{"formula": "Hf(OEt)4 adsorbed on bare TiN(100)", "case": "coverage 0.56 × 10¹⁴ cm⁻², molecular state", "xc": "r²SCAN+rVV10", "deformation energy of the surface [eV]": 0.70, "deformation energy of the adsorbate [eV]": 2.96, "interaction energy of the deformed adsorbate and surface [eV]": -7.66, "nonlocal dispersion term of the adsorption energy [eV]": -1.19}
{"formula": "molybdenum mononitride", "sg": "Pnma", "case": "Cu impurity, rich limits from the elemental reference phases or the onset of spontaneous vacancy formation, neglecting secondary compound phases", "xc": "DFT (r2SCAN)", "remark": "not checked against measurements; the perfect host can distort, which makes this less sure; this route is in doubt", "equilibrium activation energy of diffusion as an interstitial, from its most stable site (Mo-rich) [eV]": 6.48, "equilibrium activation energy of diffusion as an interstitial, from its most stable site (N-rich) [eV]": 7.51}
{"formula": "amorphous In-Ga-Zn oxide (In:Ga:Zn = 2:1:3)", "case": "metal with the most spin at an O vacancy (charge +1)", "xc": "DFT (r2SCAN)", "remark": "not checked against measurements; a learned potential made the glass; this method's Ga and In couplings were 30 to 70% too small in two measured radicals; the isotropic part lacks core polarization; such forms are almost never the stable ones; some sites may ionize in a larger cell", "isotropic ⁶⁹Ga hyperfine coupling (mean over 6 sites where that is Ga) [MHz]": 1283, "isotropic ⁶⁹Ga hyperfine coupling (lowest of 6 sites where that is Ga) [MHz]": 833, "isotropic ⁶⁹Ga hyperfine coupling (highest of 6 sites where that is Ga) [MHz]": 1983, "scatter (1σ) of the isotropic ⁶⁹Ga hyperfine coupling (over 6 sites where that is Ga) [MHz]": 451}
{"formula": "surface reaction AlH(N(CH3)3)(ads) → AlH(ads) + N(CH3)3(ads) on Ru(0001)", "xc": "rev-vdW-DF2", "remark": "this method missed its lab check", "activation barrier from the adsorbed reactant [eV]": 1.26}